First-principles data

Mg₂Ir₅NiB₂ [#127] by LDA => computed bandgap energy 0.0 eV
hexagonal La₂O₂S by r2SCAN => computed bandgap energy 3.4 eV
PbGeSSe [#31], (100) surface, 6.0 Å film by revPBE (remark: doubtful: it includes the strain energy of another functional's geometry) => γ_surf 0.3 J m-2
VSSe [#156] by SevenNet-l3i5 (machine-learned potential) (remark: doubtful: it includes the strain energy of another functional's geometry) => ΔH_f -0.7 eV atom⁻¹
Sc₂GaAlO₆ [#146], neutral aluminum-site vacancy (V_Al), 40-atom cell, from the pure elements by r2SCAN => defect formation energy 13.1 eV
ZrMoN₂ [#187], (112̄0) surface, 6.0 Å film by LDA (remark: doubtful: it includes the strain energy of another functional's geometry) => γ_surf 2.2 J m-2
GeBi₂Se₄ [#160] by r2SCAN => average electron effective mass 0.52 m₀
Mg₄ZnS₅ [#12], (100) surface, 5.3 Å film by HSE06@PBE => E_vac − E_CBM 3.3 eV
MgZnSiO₄ [#24], aluminum dopant on a zinc site (Al_Zn), 1 in 4 by PBEsol => length of lattice vector a 6.530 angstrom, b lattice parameter 6.837 angstrom, lattice parameter c 7.145 angstrom, ⟨d_NN⟩ (dopant site, 4-fold coordination) 1.794 angstrom, relative change in mean atomic volume 0.528 %
2H-SnS₂, two-dimensional crystal, 4 layers by r2SCAN+rVV10 => E_vac − E_CBM 5.2 eV; vs expt.: SnS2 (P-3m1): electron affinity = 4.16 eV (single crystal, 300 K, slight surface contamination, possible band bending, XPS and IPES)
Ta3Ge5Si [C2], Hf substituting for Ta (next to 7 Ge and 3 Si), 1 in 9 by rVV10 (remark: doubtful: it includes the strain energy of another functional's geometry) => energy of substitution -0.7 eV
CsSrBrCl₂ [#99] by PBEsol+SOC (remark: doubtful: it includes the strain energy of another functional's geometry) => ΔH_f -2.3 eV atom⁻¹